First-principles data

According to r²SCAN+D3(BJ), MgTiO3 (Pm-3m) has a Γ-point frequency of the computational cell's topmost phonon branch of 965.8 cm^-1.

At the MACE-MPA-0 (machine-learned potential) level, tetragonal CoIrBaB2 (No. 119) shows a Γ-point frequency of the computational cell's topmost phonon branch of 696.0 cm^-1.

According to r2SCAN, monoclinic Sn5SiN8 (No. 6) has a Γ-point frequency of the computational cell's topmost phonon branch of 909.0 cm^-1.

According to SevenNet-l3i5 (machine-learned potential), cubic ScBa2SbO6 (No. 225) has a Γ-point frequency of the computational cell's topmost phonon branch of 700.2 cm^-1.